[r2SCAN+rVV10] Lu2AgHg [No. 225]: bulk modulus B = 87 GPa
[TASK] Sr2SiSe2S2 [Ama2]: computed E_gap = 4.27 eV
[Meep, on r2SCAN+D4 with the gap of HSE06] rhombohedral germanium selenide: wire-grid polarizer extinction ratio at 248 nm = 26.7 dB, optical transmission through the wire-grid polarizer (WGP) at 248 nm = 52 %
[r2SCAN+rVV10] Hg2In2Te [R-3m], (01-15) surface: work function Φ = 4.10 eV
[DFT (r2SCAN)] V2O3F3 [P1]: average volume per atom = 12.7 Å3/atom
[DFT (r2SCAN)] CuCd2InS4 (001) surface [No. 8]: surface energy per unit area = 0.39 J m-2
[DFT (r2SCAN)] La2SbS5 [Pbam], (101) surface: work function Φ = 5.15 eV
[r2SCAN+U, with a whole hole] NdCu3Fe4O12 [Im-3], element: O, hole: whole: position of the first maximum of dμ/dE in the r2SCAN+U O K-edge XAS = 527.8 eV, E_peak (first peak, O K-edge NEXAFS, r2SCAN+U) = 528.2 eV, absorption cross section at the first peak of the O K edge (r2SCAN+U) = 0.437 Mb, r2SCAN+U energy of the oxygen K-edge absorption maximum = 541.2 eV